Computed values

r2SCAN gives cubic ordered Zr0.5Hf0.5Zn2 (F-43m, cubic) a heat of formation of -0.29 eV/atom.
r2SCAN-L predicts that orthorhombic ScRhAgAu (Pmmm, orthorhombic) (remark: doubtful: it includes the strain energy of another functional's geometry) has a heat of formation of -0.53 eV/atom.
rMS-RPBEl predicts that trigonal V5WC3 (P3m1, trigonal) has a heat of formation of -0.45 eV/atom.
r2SCAN predicts that cubic ScCuIn (F-43m, cubic) has a heat of formation of -0.34 eV/atom.
HSE06 gives orthorhombic Y3AgAu2Cu3In3 (Imm2, orthorhombic) a heat of formation of -0.53 eV/atom.
HSE06 gives trigonal SrCaPt2Ga2 (P-3m1, trigonal) a heat of formation of -0.89 eV/atom.
HSE06 gives orthorhombic AgCuSn (Pmc2_1, orthorhombic) (remark: doubtful: it includes the strain energy of another functional's geometry) a heat of formation of 0.12 eV/atom.
HSE06 gives monoclinic HfZr2GeO8 (P2/m, monoclinic) a heat of formation of -3.12 eV/atom.
PBEsol gives PbHgS2 (Pmc21) a heat of formation of -0.27 eV/atom.
rev-vdW-DF2 predicts that triclinic Ag2CdGeSe2S2 (P1, triclinic) (remark: doubtful: it includes the strain energy of another functional's geometry) has a heat of formation of -0.33 eV/atom.
PBEsol predicts that rhombohedral BaLiCuSi (R3m, rhombohedral) has a heat of formation of -0.30 eV/atom.
r2SCAN gives monoclinic Mg3Zr2TiN6 (C2/m, monoclinic) a heat of formation of -1.57 eV/atom.
PBEsol gives monoclinic MnFe2Ni3 (P2/m, monoclinic) a heat of formation of -0.01 eV/atom.
BLYP predicts that rhombohedral PdNi2Sn4 (R-3m, rhombohedral) (remark: doubtful: it includes the strain energy of another functional's geometry) has a heat of formation of -0.01 eV/atom.
MACE-MPA-0 (machine-learned potential) gives orthorhombic K2AuBr2Cl2 (Cmmm, orthorhombic) a heat of formation of -1.31 eV/atom.
PBEsol predicts that trigonal NaScS2 (P-3m1, trigonal) has a heat of formation of -1.76 eV/atom.
vdW-DF-cx predicts that InAl3P3Sb (R3m) (remark: doubtful: it includes the strain energy of another functional's geometry) has a heat of formation of -0.32 eV/atom.
RPA@r2SCAN predicts that rhombohedral KIrSe2 (R3m, rhombohedral) has a heat of formation of -0.75 eV/atom.
PBEsol predicts that monoclinic ordered Sn0.25Ge0.125Si0.625 (Pm, monoclinic) has a heat of formation of 0.13 eV/atom.
r2SCAN+D4 gives orthorhombic LaSeCl (Pnma, orthorhombic) a heat of formation of -2.60 eV/atom.
LDA predicts that cubic MgYRhCu (F-43m, cubic) has a heat of formation of -0.39 eV/atom.
r2SCAN predicts that MnAlSn (I4mm) (remark: doubtful: the cells may be in different spin or electronic states, so their differences needn't come from the stated change) has a heat of formation of 0.21 eV/atom.
r2SCAN gives PbSiTeO6 (P312) a heat of formation of -1.77 eV/atom.
vdW-DF2 predicts that monoclinic PbMgSSe (C2/m, monoclinic) has a heat of formation of -1.03 eV/atom.
PBEsol gives CsVOBrCl3 (P1) a heat of formation of -1.64 eV/atom.
HSE06 predicts that Pd5GeSi4 (P4/mmm) (remark: doubtful: it includes the strain energy of another functional's geometry) has a heat of formation of -0.37 eV/atom.
PBEsol predicts that K2FeGeTe4 (I-42m) has a heat of formation of -0.39 eV/atom.
HSE06 predicts that rhombohedral ordered HgSe0.8Te0.2 (R-3m, rhombohedral) has a heat of formation of -0.09 eV/atom.
r2SCAN+D3(BJ)-ATM predicts that Cs2Rb2K3NaS4 (Fmm2) (remark: doubtful: it includes the strain energy of another functional's geometry) has a heat of formation of -1.30 eV/atom.
rVV10 gives trigonal ZrTiSe2Te2 (P3m1, trigonal) a heat of formation of -0.96 eV/atom.
r2SCAN+SOC predicts that tetragonal RuPdAs (P4/nmm, tetragonal) has a heat of formation of -0.22 eV/atom.
LDA gives orthorhombic Ti2NbAl9 (Fmmm, orthorhombic) (remark: doubtful: it includes the strain energy of another functional's geometry) a heat of formation of -0.43 eV/atom.